First-principles data

[r²SCAN] Al₄CuNaAs₂ in No. 166: V/N = 19.3 A^3/atom
[r²SCAN] gadolinium pyrosilicate in No. 14 (remark: the magnetic order is undecided): magnetization M = 0.00 μB/atom
[r2SCAN+rVV10] Be2SeS in I-42d, (110) surface: surface energy γ = 0.78 J/m^2
[Boltzmann equation in PET-OMat, on a structure that the potential relaxed and DFT didn't] NiMg₄O₅ in No. 166, temperature: 300: MLIP-BTE average phonon linewidth normalized by frequency at 300 K = 1.11 %, MLIP-BTE ratio of four-phonon to total scattering for heat-conducting modes at T = 300 K = 9.8 %, phonon mean free path at 50% cumulative lattice thermal conductivity at 300 K (BTE, machine-learning potential) = 17.6 nm
[HSE] CoScB₂O₆ in No. 148: theoretical energy band gap = 4.07 eV
[HSE] half-Heusler ZrFeTe: theoretical energy band gap = 1.79 eV
[r²SCAN] (110)-oriented W₄YC₄ surface in No. 87: surface energy γ = 2.23 J/m^2
[r²SCAN] 2H-TaLiS₂ in No. 194: elastic shear modulus = 65 GPa, E = 158 GPa